Simulation summary

1. initially bare Ag(111), after adsorbing 13.9 Cl per nm², reaction Cl(g) → Cl(surface), 0.86 nm² cell: RPBE//r2SCAN+rVV10 (remark: r2SCAN+rVV10 missed its lab check; a rebuilt layer, which a real surface needn't reach) mean reaction energy (from zero up to this coverage) -2.20 eV
2. initially bare Si0.5Ge0.5(100), with buckled dimers (p(2×2)), after adsorbing 3.3 Br per nm², reaction HBr(g) → Br(surface) + 1/2 H2(g), cell area 1.23 nm²: rev-vdW-DF2//r2SCAN+rVV10 (remark: r2SCAN+rVV10 missed its lab check on metals; one random arrangement of the alloy) mean reaction energy (from zero up to this coverage) -1.60 eV
3. rearranged form of amorphous Al2O3 with OH, after replacing 1.8 OH per nm² by Cl, reaction OH(surface) + 1/2 Cl2(g) → Cl(surface) + 1/2 O2(g) + 1/2 H2(g), 1.11 nm² cell: r2SCAN+rVV10 (remark: not checked against measurements; a rebuilt layer, which a real surface needn't reach; one patch of a glass that a learned potential made) mean reaction energy (from zero up to this coverage) 1.30 eV
4. rearranged form of bare monoclinic HfO2(001), after adsorbing 5.7 HF per nm², reaction HF(g) → HF(surface, split or whole), 1.05 nm² cell: HSE06//r2SCAN+rVV10 (remark: not checked against measurements; a rebuilt layer, which a real surface needn't reach) mean reaction energy (from zero up to this coverage) -1.92 eV, mean reaction energy (from 2.8 per nm² up to this coverage) -1.65 eV